Crystal, Space group, Theory, Formation energy per atom [eV atom⁻¹]
Li4CoPtO6, C2, r2SCAN+U, -1.62
Zr2Pt2Ag, P4/mbm, r2SCAN, -0.87
Nb3Ru3Ir2, Pmmm, r2SCAN, -0.41
BaSr2MgSe4, Cmcm, r2SCAN+rVV10, -2.12
C4H12ORe, C2/c, r2SCAN+rVV10, -0.15
Y3Pt2Sn3, Cmcm, r2SCAN, -1.08
nickel(II) selenate (NiSeO4), C2/c, r2SCAN+U, -0.86
CaCuBi2, P4/nmm, r2SCAN+rVV10, -0.41
NaGa(CO3)2, R-3, r2SCAN, -1.77
Sr2Au3GaSn4, P-4m2, r2SCAN, -0.55
Sc3Cu2Ga4, C2/m, r2SCAN, -0.59
KTl2AlF6, Fm-3m, r2SCAN, -2.98